Calculated properties

When Fe substituting for Al (next to 4 Ir, 1 Ni and 3 Ru) in RuIr2NiAl4 (R-3m) (25% Fe) is calculated with PBEsol, the density of states within about 0.4 eV of the Fermi energy is 0.523 states/eV per atom, the spin polarization P close to the Fermi level is -23.18 %, the net spin magnetic moment per cell is 3.982 Bohr magnetons and the largest single-site spin moment (m_max) is 2.974 Bohr magnetons.
When the neutral point defect V_{Cr} in hexagonal CrNb3S6 (P6_322, #182) (40 atoms per supercell) is calculated with PBE, the density of states within about 0.4 eV of the Fermi energy is 0.301 states/eV per atom, the spin polarization P close to the Fermi level is 33.53 %, the net spin magnetic moment per cell is 7.672 Bohr magnetons and the largest single-site spin moment (m_max) is 3.092 Bohr magnetons.
When the neutral point defect V_{Hf} (site 1 of 3) in monoclinic Hf2TaNbC4 (C2/m, #12) (32 atoms per supercell) is calculated with PBE (remark: doubtful: it relaxed to a cell whose proportions differ from the given one's by over 8%), the density of states within about 0.4 eV of the Fermi energy is 0.238 states/eV per atom.
When monoclinic Li4Ga4Al2SnGe (Cm, #8) is calculated with PBE, the density of states within about 0.4 eV of the Fermi energy is 0.274 states/eV per atom.
When the point defect Li_{Cu} in hexagonal CuAl2SiN4 (P-6m2, #187) (1-in-4 replacement) is calculated with PBE, the density of states within about 0.4 eV of the Fermi energy is 0.189 states/eV per atom.
We ran PBEsol on orthorhombic TiAs2 (Pnnm, #58) and found that its density of states within about 0.4 eV of the Fermi energy is 0.291 states/eV per atom.
When the neutral point defect V_{Ru} in cubic LiRuIn2 (Fm-3m, #225) (32 atoms per supercell) is calculated with PBEsol, the density of states within about 0.4 eV of the Fermi energy is 0.439 states/eV per atom.
We ran PBEsol on a neutral B vacancy in TaB (Cmcm) (28-atom cell) and found that its density of states within about 0.4 eV of the Fermi energy is 0.263 states/eV per atom.